Simulation summary

Calculations on C15 V2Ta (Fd-3m) with r2SCAN yield an absorption of a small sphere in water (400 to 700 nm) of 9.2 μm²/μm³ and an absorption of a small sphere in water (700 to 1350 nm) of 3.2 μm²/μm³.
Calculations on Zn6ScLa5 (Immm) with r2SCAN yield an absorption of a small sphere in water (400 to 700 nm) of 18 μm²/μm³ and an absorption of a small sphere in water (700 to 1350 nm) of 5.2 μm²/μm³.
With r2SCAN, we obtain for YPt4ZnAl2 (R-3m) an absorption of a small sphere in water (400 to 700 nm) of 21 μm²/μm³ and an absorption of a small sphere in water (700 to 1350 nm) of 3.8 μm²/μm³.
With r2SCAN, we obtain for Ba2Ga5Al3 (Ibam) an absorption of a small sphere in water (400 to 700 nm) of 10 μm²/μm³ and an absorption of a small sphere in water (700 to 1350 nm) of 4.6 μm²/μm³.
With r2SCAN, we obtain for AlZnMg14O16 (Pmmm) an absorption of a small sphere in water (400 to 700 nm) of 6.8 μm²/μm³ and an absorption of a small sphere in water (700 to 1350 nm) of 11 μm²/μm³.
With r²SCAN+rVV10, we obtain for TiSbTe4 (C2/m) an absorption of a small sphere in water (400 to 700 nm) of 12 μm²/μm³ and an absorption of a small sphere in water (700 to 1350 nm) of 5.9 μm²/μm³.
Calculations on W2P3 (C2/m) with r2SCAN yield an absorption of a small sphere in water (400 to 700 nm) of 11 μm²/μm³ and an absorption of a small sphere in water (700 to 1350 nm) of 5.2 μm²/μm³.
With r2SCAN, we obtain for Sc6Co7Al16 (Fm-3m) an absorption of a small sphere in water (400 to 700 nm) of 15 μm²/μm³ and an absorption of a small sphere in water (700 to 1350 nm) of 6.3 μm²/μm³.